Computed values

r²SCAN molecular dynamics predicts that the recoil ejection of HfCl from the surface of hydroxylated monoclinic HfO2(001), with 7.6 bridging OH per nm², then modified (OH replaced by Cl: 1.9 per nm²) (20.37 eV recoil of HfCl as a whole along the outward surface normal, 5 Hf-O bonds to the surface, Hf 2.25 Å below the highest atom, 1.06 nm² cell, 0 K, single trajectory, departing fragment = kicked atoms plus any ligands still attached, minus any atoms that broke away) (remark: may be off, as the trajectory didn't conserve energy well) has a sum of the atomic-sphere magnetic moments of the departing fragment at 13.3 fs of 0.00 μ_B, a sum of the atomic-sphere magnetic moments of the departing fragment at 25.3 fs of 0.00 μ_B, a sum of the atomic-sphere magnetic moments of the departing fragment at 40.3 fs of 0.00 μ_B, a sum of the atomic-sphere magnetic moments of the departing fragment at 56.8 fs of 0.00 μ_B, a sum of the atomic-sphere magnetic moments of the departing fragment at 74.8 fs of 0.00 μ_B and a sum of the atomic-sphere magnetic moments of the departing fragment at 95.8 fs of 0.00 μ_B.